DFT results

With r2SCAN meta-GGA, we obtain for AgF7In2 (R-3m) an E_hull of 52 meV/atom, a cohesive energy per atom of 3.82 eV/atom and a ρ of 5.88 g/cm³.

With r²SCAN+rVV10, we obtain for I5In3Tl2 (C2/m) a modulus of rigidity of 6.4 GPa, an E-modulus of 17.2 GPa, a Poisson's ratio of 0.34, a ρ of 5.58 g/cm³, a bulk modulus −V(∂P/∂V) of 17.9 GPa and a universal anisotropy factor AU of 11.

Calculations on In3Pt4Sr2 (Cmce) with r2SCAN meta-GGA yield a resistivity–mean free path product along the worst axis of 26.7 ×10⁻¹⁶ Ω m².

Calculations on KBa2Al2F11 (I4/mmm) with r2SCAN meta-GGA yield a conduction-band effective mass of 0.61 m0.

With r²SCAN+rVV10, we obtain for RbKOsCl6 (P312) a SOC-corrected cohesive energy of 3.36 eV/atom.

With r2SCAN meta-GGA, we obtain for Cs2AgGa3F12 (R-3m) a m*_DOS (electrons) of 0.53 m0, an effective conduction band density of states (300 K) of 9.6e+18 per cm³, a splitting between the lowest and second-lowest conduction bands of 2.86 eV, a hole density-of-states effective mass of 39 m0, an effective density of states in the valence band at 300 K of 6.2e+21 per cm³ and an energy separation ΔE to the next valence band of 0.00 eV.

With r²SCAN+rVV10, we obtain for BiCa2Sb (R3m) an optical reflectivity R at 450 nm of 39 %, an optical reflectivity R at 550 nm of 40 %, an optical reflectivity R at 633 nm of 40 % and an optical reflectivity R at 650 nm of 39 %.

Calculations on MgCr2O4 (Fd-3m) with r²SCAN+U yield an elastic constant C11 of 258 GPa, an elastic constant C12 of 152 GPa and an elastic constant C44 of 98.1 GPa.